DFT results

- gas-phase dissociation of the loosely bound CH2Cl2⁻ complex into CH2Cl⁻ and Cl: ωB97M-V//ωB97X-D3(BJ) (remark: not checked against measurements) D(0 K) 3.29 eV
- clean (010) facet of β-Ga2O3, reaction Ga* + 3 HCl(g) + 2 CO(g) → Ga vacancy holding 3 H + GaCl3(CO)2(g) at a top Ga atom (originally bonded to 3 O), surface area of 1.37 nm² per cell: rev-vdW-DF2//r2SCAN+rVV10 (remark: not checked against measurements; the surface is metastable, as it has a lower form) energy change of the overall reaction per etched atom -4.17 eV
- densified amorphous SiO2, one HCl molecule, at one cell's bottleneck, in a ring of 10 Si and 10 O atoms, centred 2.08 Å from the nearest atom of the undisturbed glass, closest contact H to O 1.97 Å, at the transition state: r2SCAN+rVV10 (remark: the glass is a bond-switching model; for the intact gas, which may also react with the glass) rigid-host harmonic ω_max of the guest 2790 cm⁻¹, 2nd largest harmonic wavenumber of the guest species with the host immobilized 640 cm⁻¹, 3rd highest harmonic frequency of the guest (host atoms fixed) 330 cm⁻¹, 4th highest guest harmonic frequency in the frozen-host approximation 270 cm⁻¹, 5th highest guest harmonic frequency in the frozen-host approximation 180 cm⁻¹
- aqueous cleavage of the Si-O bond of SiF3-OSi(CH3)3 (a cluster model of a silylated oxide or low-k film) by F⁻, associative attack at 1 molar etchant, with 3 more water molecules included explicitly: PBE0-D3(BJ)/SMD//B3LYP-D4 (remark: this method missed its lab check) ΔG(separated reactants → product complex) at 25 °C -3.5 kJ mol⁻¹
- monoclinic (P21/c) ZrO2 with Cd on 6.25% of the cation sites and compensating vacancies on 3.12% of the O sites, stress-free, one quasi-random Zr30Cd2O62 cell: r2SCAN+rVV10 (remark: not checked against measurements) ε_∞ (mean) 4.80
- gas-phase dissociative electron attachment e⁻ + Ru(iPrCp)2 → Ru(iPrCp) + iPrCp⁻: r2SCAN-D4//ωB97X-D3(BJ) (remark: not checked against measurements) minimum energy thermochemically required for the reaction at 0 K 4.25 eV
- the gas-phase dissociative ionization e⁻ + ZrOF → ZrO + F⁺ + 2 e⁻: CCSD(T)//ωB97X-D3(BJ) (remark: not checked against measurements; a ground state's spin is unsure) minimum energy thermochemically required for the reaction at 0 K 23.58 eV
- polar orthorhombic (Pca21) ZrO2 with Sc on 6.25% of the cation sites and compensating vacancies on 1.56% of the O sites, (001) film at 0% biaxial strain, one quasi-random Zr30Sc2O63 cell, uniform polarization reversal with oxygen crossing the cation planes, through Pbcm: r2SCAN meta-GGA (remark: the same calculation in r2SCAN+rVV10 missed its lab check; real films switch at far lower fields) ideal coercive field from the steepest point of the switching energy profile, forward 15.6 MV/cm, intrinsic coercive field from the maximum slope of the switching path, backward 15.4 MV/cm
- clean GaN(10-10) surface, reaction NH3(g) → NH2* + H* (dissociative adsorption; NH2 goes to the Al atom and H to the N atom) at two bonded surface atoms (bare Al and bare N), A = 1.32 nm² per surface cell: RPBE//r2SCAN+rVV10 (remark: not checked against measurements; a state may be no true minimum) E(product) − E(separated reactants) -1.73 eV
- amorphous HfO2 with 6.7 OH per nm², reaction OH* + nPrCOOH → C4H7O2* + H2O (nPrCOOH = butanoic acid), 1.19 nm² cell, gas at 10 Pa: transition-state theory on r2SCAN+rVV10 (remark: this method missed its lab check on sticking probabilities; an upper limit; no saddle was found; one patch of a glass that a learned potential made; with estimated vibrations) decadic logarithm of the reaction probability per incident molecule at 250 °C 0.0
- OH-terminated anatase TiO2(001) (4.7 terminal OH nm⁻²), N atom (in C4H12N2Ti; bonded to 2 C and Ti) of the adsorbed product of the step O-H* + O-Ti(NMe2)3* → (O)2Ti(NMe2)2* + HNMe2 (earlier: Ti(NMe2)4 binds at O-H and loses NMe2 as HNMe2), surface concentration Γ = 0.78 nm⁻²: r2SCAN ΔSCF on r2SCAN+rVV10 geometries (remark: not checked against measurements; the real surface's full reconstruction is left out; the product may have lower forms) N 1s binding energy shift relative to N bonded to 2 C and Ti in gas-phase TDMAT 0.36 eV, initial-state part of the N 1s shift (relative to N bonded to 2 C and Ti in gaseous Ti(NMe2)4) 1.58 eV, final-state (screening) part of the N 1s shift (relative to N bonded to 2 C and Ti in gaseous Ti(NMe2)4) -1.22 eV
- wz-Al0.75Sc0.25N with a cation-site Y concentration of 8.33%, fully relaxed, one Al32Sc12Y4N48 SQS, lowest unconstrained polarization switching pathway found for 48 f.u.: r2SCAN+rVV10 (remark: not checked against measurements) energy barrier for polarization reversal 64.3 meV per formula unit
- (01-12) surface of InF3, reaction In* + 3 F* + 2 Ga(NMe2)3(g) → In vacancy + InF(NMe2)2(g) + 2 GaF(NMe2)2(g) at a top In atom (originally bonded to 6 F), surface area of 1.17 nm² per cell: ωB97M-V//r2SCAN+rVV10 (remark: r2SCAN+rVV10 missed its lab check on which materials etch) energy change of the overall reaction per etched atom 4.44 eV
- HfF4(100), ligand transfer F* + Hacac → acac* + HF, which hands acac to a top Hf atom (originally bonded to 6 F), 1.52 nm² cell: transition-state theory on r2SCAN+rVV10 (remark: this method missed its lab check on barriers; the products lie above the transition state) log10(k/s⁻¹) from the adsorbed state at 150 °C 6.5, log10(k/s⁻¹) from the adsorbed state at 250 °C 7.7, log10(k/s⁻¹) from the adsorbed state at 350 °C 8.6
- amorphous In-Ga-Zn oxide (In:Ga:Zn = 4:1:1), O atom (bonded to 3 In; 1.95 Å from the defect) at interstitial H (charge +1; as a hydroxyl; nearest metals In at 2.7 Å, In at 2.7 Å, In at 2.8 Å, In at 3.0 Å and In at 3.1 Å): r2SCAN meta-GGA (remark: not checked against measurements; a learned potential made the glass; the structure isn't a minimum in HSE06; includes a lasting rearrangement of the glass; without the cell's charged background, about 0.2 eV higher per unit of positive charge; with the core hole its sign may differ) initial-state O 1s core-level shift (CLS) from the mean O binding energy in the defect-free film -0.05 eV, O 1s BE shift (initial state only, same atom, defective minus pristine) -0.11 eV
- electron-impact fragmentation of H2NCH2CH2NH2 gas into a rearranged NH2CH2CH2NH⁺ cation and the atomic anion H⁻, parent molecule: ethylenediamine: B2GP-PLYP-D3(BJ)//ωB97X-D3(BJ) (remark: not checked against measurements) minimum energy thermochemically required for the reaction at 0 K 8.63 eV
- x = 1.75 composition of a-SiOₓ modeled by Si40O70, reaction Si-O + NH3 → Si-NH2 + H-O of one molecule with one Si-O bond, at one 1.63 Å bond picked for a low product, with the attacked Si bonded to 4 O, and the leaving O to 2 Si at an angle of 139° to the bond, in the product: r2SCAN+rVV10 (remark: the glass is a bond-switching model) net atomic charge on the attacked Si (Bader) 3.23 e, partial charge (Bader) on the leaving O -1.49 e, Bader effective charge of the N atom originating from the molecule -1.65 e, q_Bader(transferred H) 0.65 e
- hydroxylated alpha-Al2O3 (0001) carrying 15.3 × 10¹⁴ bridging OH/cm², band of the Al-O stretch of OH bonded to two Al and Hf (mixed with the motion of the slab's own bonds; skeletal bend at Al bonded to six O; one mode per cell) at the reacting site before the step O-HfCl3* + H2O → O-HfCl2(OH)* + HCl (earlier: HfCl4 binds at O-H and loses Cl as HCl), in-plane cell area of 1.4 nm²: r2SCAN+rVV10 mean length of the bonds involved in the stretch 1.860 Å, longitudinal Cartesian force constant between the bonded atoms 7.1 eV/Å²
- ZnInGaO4 (R3m), Au on In's site: DD-RSH-CAM PL FWHM (300 K, electron capture, initial charge +2) 0.79 eV
- O in the asymmetric (9 -5 -4 -3)/(-3 8 -5 -7) boundary of a 77°-misoriented hcp Ru bicrystal, most stable arrangement found, 2.17 solute atoms per nm²: r2SCAN meta-GGA (remark: the solute changed the boundary's structure) minimum O-Ru distance 1.99 Å, ⟨q_Bader⟩ of solute O -0.96 e, average Voronoi volume of the O solute atoms 11.6 Å^3
- amorphous Si3N4 with 4.3 NH2 and 4.3 NH per nm², reaction [C4H10O3Si]H* + Hf(NMe2)4 → [C4H10O3Si]Hf(NMe2)3* + HNMe2 (Hf(NMe2)4 = tetrakis(dimethylamido)hafnium) at a full inhibitor layer of butyltrihydroxysilane (bound by Si(nBu)(OH)3 + NH2* → SiC4H11O3* + NH3; 3.4 per nm²), 1.16 nm² cell, gas at 10 Pa: transition-state theory on rev-vdW-DF2//r2SCAN+rVV10 (remark: not checked against measurements; its edge-sharing tetrahedra may be unusually reactive; one patch of a glass that a learned potential made; the slab has a lower form; with estimated vibrations) activation energy for reaction out of the adsorbed state from the Arrhenius equation at 250 °C 0.67 eV, base-10 logarithm of the unimolecular rate constant from the adsorbed state in s⁻¹ at 250 °C 2.0, log10(k_rev/s⁻¹) at 250 °C 4.9, decadic logarithm of the reaction probability per incident molecule at 250 °C -11.8
- Si2(a) → 2 Si(a), CoAl(110), Al/Co termination: RPBE//rev-vdW-DF2 (remark: not checked against measurements) Δ_rE for separately adsorbed species -0.08 eV
- silicon (100) surface (2×1) whose dimers each carry one hydrogen atom and one OH group, with all the groups on the same side of the row, Mo atom (in MoO2; bonded to 2 O, and to 2 O of the surface) of the adsorbed product of the step O-H* + O-MoO2Cl* → (O)2MoO2* + HCl (earlier: MoO2Cl2 binds at O-H and loses Cl as HCl), surface concentration Γ = 0.85 nm⁻²: PBEsol ΔSCF on r2SCAN+rVV10 geometries (remark: its lab check passed, but had no case like this; its calibration, in a metal, may not carry over; the product may have lower forms; less sure, as electrons probably drifted into a level that the hole pulls down; functionals disagree widely; less sure for a transition metal in a compound) E_B(Mo 3d5/2) (adsorbate-free surface E_vac = 0, calibrated to one experimental line) 235.69 eV
- a free-standing (110) film of 8 cation layers cut from polar orthorhombic (Pca21) ZrO2, polar axis c, with 2 × (O replaced by 2 F) on each face per 37 Å² cell: r2SCAN+rVV10 (remark: not checked against measurements) diagonal component of the surface stress tensor along the 5.08 Å cell edge (tension positive) -0.91 N/m, diagonal component of the surface stress tensor perpendicular to the 5.08 Å lattice vector (tension taken as positive) -0.78 N/m, absolute in-plane shear surface stress parallel to the 5.08 Å cell edge 0.00 N/m